EuLu3Hg2Cd2 (P-4m2) | SCAN | electronic density of states near the Fermi level (within about 0.4 eV): 0.959 states/eV per atom | spin polarisation in the vicinity of the Fermi level: 42.66 % | largest local magnetic moment (spin contribution): 6.624 μB
Si2CGe (P3m1), Si-site Ga (Ga_Si) (next to 4 C), x_Ga = 25% | GGA-PBE | electronic density of states near the Fermi level (within about 0.4 eV): 0.139 states/eV per atom
In2GaTe3 (P-3m1), neutral In-site vacancy (V_In), 24-atom simulation cell | r²SCAN (remark: doubtful) | electronic density of states near the Fermi level (within about 0.4 eV): 0.358 states/eV per atom
PdPtTe2 (R3m), Te-site S (S_Te) (next to 3 Pd), 1 of 14 replaced | optB88-vdW | electronic density of states near the Fermi level (within about 0.4 eV): 0.489 states/eV per atom
ordered GaAs0.5Sb0.5 (P3m1), neutral Cu interstitial defect (Cu_i), 36-atom simulation cell | GGA-PBEsol | electronic density of states near the Fermi level (within about 0.4 eV): 0.169 states/eV per atom
SrFe2As2 (Sr-122) (I4/mmm), As-site Sn (Sn_As), x_Sn = 10% | GGA-PBE (remark: doubtful) | electronic density of states near the Fermi level (within about 0.4 eV): 0.767 states/eV per atom
NbMoS3Se (P3m1) | PBE+D3(BJ) (remark: doubtful) | electronic density of states near the Fermi level (within about 0.4 eV): 0.376 states/eV per atom
Co2Ge (dicobalt germanide) (Pnma), Ge-site As (As_Ge), x_As = 25% | LDA | electronic density of states near the Fermi level (within about 0.4 eV): 0.976 states/eV per atom | spin polarisation in the vicinity of the Fermi level: -28.91 % | net spin magnetic moment per cell: 4.077 μB | largest local magnetic moment (spin contribution): 0.708 μB
Mg4CuAu3Sn4 (P-43m) | GGA-PBE | electronic density of states near the Fermi level (within about 0.4 eV): 0.345 states/eV per atom
CoNiSi4 (R-3m), Ni-site Pt (Pt_Ni), 1 of 4 replaced | GGA-PBEsol | electronic density of states near the Fermi level (within about 0.4 eV): 0.204 states/eV per atom
Al4N3P (P3m1) | PBE+D3 | electronic density of states near the Fermi level (within about 0.4 eV): 0.070 states/eV per atom
Ta3AlC2 MAX phase, neutral Ta-site vacancy (V_Ta) (3-fold site), 48-atom simulation cell | GGA-PBEsol | electronic density of states near the Fermi level (within about 0.4 eV): 0.259 states/eV per atom